Computed values

1. Ta$_2$Mo$_2$C$_3$(010) in C2/m, film thickness 7.7 Å: mBEEF work function 4.0 eV
2. Ag$_5$In$_4$(010) in P-1, film thickness 9.1 Å: DFT (PBEsol) work function 4.3 eV
3. Nb$_4$ZnSi(101) in P4/mcc, film thickness 3.9 Å: r2SCAN+SOC work function 4.1 eV
4. CaZr$_5$N$_6$(010) in C2/m, film thickness 9.7 Å: DFT-LDA work function 2.8 eV
5. La$_2$Rh$_2$Pd, film, in (100) orientation,, ~9 Å thick, indexed on the ordered crystal's axes, outermost La replaced by Lu: PBEsol+U work function 3.9 eV
6. Mg4Zn3 in P63/m, (0001) surface, 9.2 Å film: hybrid DFT (HSE06) work function 3.9 eV
7. Fe$_4$ZnGa(010) in C2/m, film thickness 6.0 Å: optB88-vdW work function 4.5 eV
8. Cu3Sn in P63/mmc, (10-10) surface, 14.3 Å film: DFT (PBEsol) work function 4.5 eV
9. BaTiBi$_3$(10-10) in P6$_3$/mmc, film thickness 13.0 Å: BEEF-vdW work function 3.8 eV
10. Zr$_4$NiGa(101) in P4/mcc, film thickness 6.1 Å: r2SCAN+rVV10 work function 3.7 eV
11. Ag$_5$Cu(010) in Amm2, film thickness 7.0 Å: DFT (PBEsol) work function 4.3 eV
12. Nb$_7$Mo(100) in I4/mmm, film thickness 9.2 Å: DFT (r2SCAN) work function 4.5 eV
13. Nb$_2$Ir$_2$In(100) in P4/mbm, film thickness 11.5 Å: MGGAC work function 4.3 eV
14. Mg3VRh4 in R-3m, (10-10) surface, 3.7 Å film: DFT (PBEsol) work function 4.0 eV
15. NiAuSn$_6$(11-20) in R-3, film thickness 12.7 Å: DFT (r2SCAN) work function 4.3 eV
16. WCoPt2 in I4/mmm, (100) surface, 3.8 Å film: DFT (r2SCAN) work function 5.1 eV
17. Y$_5$PtAu$_4$(101) in P4/mmm, film thickness 10.4 Å: DFT (PBEsol) work function 3.6 eV
18. CrIr$_5$(110) in Amm2, film thickness 5.7 Å: DFT (r2SCAN) (remark: doubtful) work function 4.9 eV
19. Zr$_4$C$_2$TeSe(11-20) in P-6m2, film thickness 3.5 Å: HSEsol work function 4.1 eV
20. Ca3Mg2In3 in Immm, (010) surface, 4.9 Å film: HSE12s work function 2.6 eV
21. perovskite gadolinium nickelate(100) in Pnma, film thickness 10.9 Å: hybrid DFT (HSE06) (remark: doubtful: the result may owe much to the strain of another method's geometry) work function 6.0 eV
22. Au$_3$CuIn$_2$Sn$_6$(10-10) in P-3m1, film thickness 3.8 Å: r2SCAN+D3(BJ) work function 4.4 eV
23. Pt2AuTe3 in P-3m1, (0001) facet, 5.1 Å thick: DFT (r2SCAN) work function 5.1 eV
24. EuCo$_2$P$_2$(101) in I4/mmm, film thickness 10.6 Å: DFT (PBEsol) work function 4.7 eV